Computed values

C18H18N4O8S2Zn (P-1) by r2SCAN+rVV10 → nearest neighbours (N–Zn) 2.11 Å
LaFeZr2N4 (Cmcm) by r²SCAN → nearest neighbours (Fe–N) 1.94 Å, nearest neighbours (Zr–N) 2.14 Å, nearest neighbours (La–N) 2.50 Å
KAgPtF6 (P-31c) by r²SCAN → nearest neighbours (Pt–F) 1.95 Å, nearest neighbours (Ag–F) 2.47 Å, nearest neighbours (K–F) 2.63 Å
Pd5Au6 (Cmmm) by r²SCAN → nearest neighbours (Pd–Au) 2.68 Å